Calculated properties

- Hf2N5TaW2 (space group P3m1), with the lattice vectors of Ti2TaW2N5: DFT (LDA) density of states within about 0.2 eV of the Fermi level 0.234 states/eV per atom